DFT results

DD-PBE0 on HSE06 geometries gives a Ga_{Al} center in α-alumina (charge +1, spin 1/2, about C1 symmetry, nucleus: Al with 6 O at 1.82 to 2.00 Å, 1.85 Å from the atom with the most spin) a ²⁷Al quadrupolar coupling constant of -2.87 MHz and an atomic spin population (Voronoi partitioning) of -0.010 electrons.
DD-PBE0 on HSE06 geometries predicts that Ge on N's site in wurtzite AlN (P63mc) (charge +1, spin 1, about Cs symmetry, nucleus: Al with 4 N at 1.86 to 1.93 Å, 4.71 Å from the atom with the most spin, mean of 2 alike) (remark: the sign means little, as η is near 1) has a ²⁷Al quadrupolar coupling constant of -5.83 MHz.